DFT results

Within GGA-PBE, cubic SZO (remark: doubtful) is found to have an average nearest-neighbor distance of 2.260 angstrom and an average Zr-site bond length (6 nearest neighbors) of 2.087 angstrom.
Within PBE+D3(BJ), monoclinic sodium tetrachloroindate (C2/m, No. 12) is found to have a calculated density of 3.030 g cm⁻³, an average nearest-neighbor distance of 2.566 angstrom, a lattice constant a of 11.86 angstrom, a cell length b of 3.857 angstrom, a c-axis length of 6.875 angstrom and a conventional-cell β of 103.0 deg.
Within Stillinger-Weber (force field), monoclinic CdHg2Zn5S8 (Pm, No. 6) is found to have an atomic volume of 21.7 Å3/atom.
Within DFT-LDA, monoclinic Si6GeSn5 (Cm, No. 8) (+2.25% shear strain between [010] and [001]) is found to have a strain energy of 1.047 meV atom⁻¹ and a shear stress of 0.561 GPa.
Within GGA-PBEsol, chalcopyrite zinc silicon arsenide is found to have a calculated lowest direct bandgap of 1.030 eV. Experimentally, ZnSiAs2 (I-42d) has a smallest direct gap of 2.12 eV (chalcopyrite, 300 K, A transition, pseudodirect material).
Within GGA-PBEsol, monoclinic Pb3ZrSn2O9 (Cm, No. 8) is found to have a calculated density of 8.634 g cm⁻³, an average nearest-neighbor distance of 2.109 angstrom, a lattice constant a of 10.18 angstrom, a cell length b of 5.806 angstrom, a c-axis length of 7.122 angstrom and a conventional-cell β of 90.49 deg.
Within PET-OMAD-S+D3(BJ) (machine-learned potential), HfZr3O8 (Pmm2) (-1.2% uniaxial strain along [001]) is found to have an atomic volume of 10.7 Å3/atom.
Within PBE+U, LiCo5O8 (Pmna) is found to have a ΔEf of -1.41 eV/atom.
zinc-blende aluminium phosphide (F-43m, No. 216) (+3% biaxial strain in the (111) plane, other dimensions held) was studied in GGA-PBEsol, where its lowest zone-center optical phonon frequency (negative if imaginary) equals 399.4 cm-1, its average ε∞ equals 8.478, its n∞ (orientational average) equals 2.912 and its signed birefringence (nε − nω) equals -0.038. In the lab, unstrained AlP (sphalerite, F-43m) shows an electronic permittivity of 7.5 (derived from refractive index measurements). In the lab, unstrained AlP (zincblende, F-43m) shows a refractive index of 3 (at 500 nm).
orthorhombic InAl2P3 (Cmc21, No. 36) (-1.5% biaxial strain in the (001) plane) was studied in GGA-PBE (remark: doubtful: the k-points may have missed a band edge, or a crossing of bands), where its effective mass of electrons equals 0.34 m₀.
Within DFT-LDA, hexagonal Hf2N2S (P63/mmc, No. 194) is found to have a calculated bandgap of 0.76 eV.
Within PET-OMat-S (machine-learned potential), rhombohedral La2Zn17 (R-3m, No. 166) (+2.25% uniaxial strain along [1-100]) is found to have a strain energy of 2.717 meV atom⁻¹ and a tension-positive uniaxial stress of 2.219 GPa.
A freestanding sheet of AlGaCdS4 was studied in HSE (remark: doubtful: this k-mesh is coarse for a metal), where its work function φ equals 6.95 eV.
MnFePtNi (P4mm) was studied in MACE-MPA-0 (machine-learned potential) (remark: not the ground state), where its atomic volume equals 13.5 Å3/atom.
tetragonal PbTiO3 (P4mm) was studied in r²SCAN, where its ΔEf equals -2.58 eV/atom. In experiments on it, the formation enthalpy is -1198.7 kJ/mol (macedonite, 298.15 K).
Within r²SCAN, rhombohedral arsenic (R-3m, No. 166) is found to have an electronic DOS in a window of about ±0.2 eV centered on the Fermi energy of 0.392 states/eV per atom and a Fermi velocity averaged over the Fermi surface of 16.56 10⁵ m/s.